PBEsol gives ScIn3AlN5 (space group #44) (remark: doubtful) a static relative permittivity of 13.1.